Simulation summary

With r²SCAN, we obtain for an O atom (neighbours Ga at 1.80 Å (which has 4 O), Ga at 1.86 Å (6 O), Ga at 2.33 Å (5 O); 3.69 Å from the defect) at an O vacancy (charge 0; the missing O was bonded to 3 Ga; nearest metals Ga at 1.3 Å, Ga at 1.4 Å, Ga at 3.0 Å, Ga at 3.2 Å and Ga at 3.5 Å) in a-Ga-Zn-O (cation ratio Ga:Zn = 5:1) (remark: not checked against measurements; a learned potential made the glass; includes a lasting rearrangement of the glass; with the core hole its sign may differ) an O 1s binding energy shift in the initial-state approximation, relative to the O mean in the pristine film of -1.07 eV and an O 1s binding energy shift in the initial-state approximation, relative to the same atom without the defect of -1.09 eV.
With RPBE-D3(0) on r2SCAN+rVV10 geometries, we obtain for a single Br atom on free-standing monolayer 1H-MoS₂ with two S vacancies, one per face, as close together as possible (at its landing site) a total magnetization of 1 μB.
Calculations on the reaction O-Hf(C5H5)(NMe2)2* + H2O → O-Hf(C5H5)(NMe2)(OH)* + HNMe2 (co-reactant's ligand exchange; following O-H* + HfCp(NMe2)3 → O-Hf(C5H5)(NMe2)2* + HNMe2; the grafted Hf is bonded to two O and one OH of the surface) on monoclinic ZrO₂(001) ALD starting surface with 7.5 bridging hydroxyls (OH) per nm² (1.07 nm² supercell) with rev-vdW-DF2//r2SCAN+rVV10 (remark: r2SCAN+rVV10 missed its lab check on barriers; a higher saddle may lie on the way; the barrier may be largely the molecule's release from another site; the saddle may be that of another motion) yield an E_act, greatest rise from an energy minimum to a first-order saddle point of 0.98 eV, an E_TS relative to separated reactants of 0.15 eV and a backward barrier, largest climb from a minimum to a saddle of 0.71 eV.
With r2SCAN+rVV10, we obtain for the clean Rh(100) surface after uptake of 3.5 F atoms/nm² (1.15 nm² supercell) (remark: from a provisional projection; its electronic state is in doubt) an initial-state average ICOHP of the back bonds to Rh left unbroken, for surface Rh that gains 1 added F neighbors of -1.33 eV and a mean ICOHP of the intact Rh–Rh back bonds after modification, for surface Rh bonded to 1 added F of -1.21 eV.
Calculations on the band of the scissor of CH2 bonded to two C (2 modes per cell) at the reacting site after the step Ru(EtCp)2 → C14H17Ru* + H* (Ru(EtCp)2 dissociates at a C-H bond of an ethyl's CH3) on bare Ir(111) (1.0 nm² cell) with rev-vdW-DF2 (remark: such values missed their lab check in r2SCAN+rVV10; the product may have lower forms) yield an intensity-weighted band centre (harmonic) of 1404 cm^-1.
With CCSD(T)//ωB97X-D3(BJ), we obtain for the gas-phase dissociative electron attachment e⁻ + HfCl3(O2CH) → HfCl2(O2CH)⁻ + Cl (remark: not checked against measurements) a thermodynamic threshold energy at 0 K of 3.84 eV.
With optB86b-vdW on r2SCAN geometries, we obtain for Pd migration by the vacancy mechanism in TaSi2 in P6222 (on Ta's site, paired with a vacancy of Ta, rich limits set by the pure elements or spontaneous vacancies, ignoring other compounds) (remark: the same calculation in r2SCAN missed its lab check; an upper bound; diffusion in real samples may be far faster) an activation energy of diffusion with equilibrium vacancies, Ta-rich of 8.12 eV and an activation energy of diffusion with equilibrium vacancies, Si-rich of 6.76 eV.
Calculations on MoO₂Br₂(a) → MoOBr₂(a) + O(a) on the Mo(321) surface with a preadsorbed silicon density of 5.4 atoms/nm² (supercell area of 1.11 nm²) with harmonic transition-state theory on optB88-vdW//rev-vdW-DF2 (remark: the same calculation in rev-vdW-DF2 missed its lab check on clean surfaces' barriers; may be too fast, as any rise to the separated fragments isn't counted) yield a common logarithm of the reaction probability per molecule striking the surface from the gas at 300 °C of 0.0.